Calculated properties

- α-quartz silicon(IV) oxide [#154], complex formed by a Ga substitutional on Si and a N substitutional on O, charge +1, spin 1/2, about C1 symmetry, nucleus: O with 1 N at 1.33 Å and 1 Si at 1.73 Å, 1.33 Å from the atom with the most spin: hybrid DFT (HSE06) isotropic ¹⁷O hyperfine coupling a -32.7 MHz, axial ¹⁷O hyperfine coupling b (A∥ = a + 2b) -49.5 MHz, quadrupole coupling eQVzz/h of ¹⁷O -13.1 MHz, field-gradient asymmetry η 0.43, net spin on the atom (in its Voronoi cell) 0.268 electrons, net s spin on the atom (in its PAW sphere) 0.005 electrons
- monoclinic HfO2 [P21/c], Sn on Hf's site, charge -1, spin 1/2, about C1 symmetry, nucleus: O with 2 Hf at 2.02 to 2.10 Å and 1 Sn at 2.09 Å, 2.09 Å from the atom with the most spin: hybrid DFT (HSE06) (remark: this charge is never the stable one) isotropic ¹⁷O hyperfine coupling a -77.3 MHz, axial ¹⁷O hyperfine coupling b (A∥ = a + 2b) -10.1 MHz, quadrupole coupling eQVzz/h of ¹⁷O -2.69 MHz, field-gradient asymmetry η 0.50, net spin on the atom (in its Voronoi cell) 0.068 electrons, net s spin on the atom (in its PAW sphere) 0.009 electrons